DFT results

Within DD-PBE0 on HSE06 geometries, Zn on Al's site next to Zn on Al's site in alpha-Al2O3 [R-3c] (charge 0, spin 1, about Ci symmetry, nucleus: Al with 6 O at 1.84 to 2.00 Å, 1.85 Å from the atom with the most spin, mean of 2 alike) (remark: HSE06, which gave the structure, may spread the hole too far; the isotropic part lacks core polarization) is found to have an isotropic component of the aluminum-27 hyperfine interaction of -11.1 MHz and a ²⁷Al anisotropic hyperfine constant b (A∥ = a + 2b) of 0.65 MHz.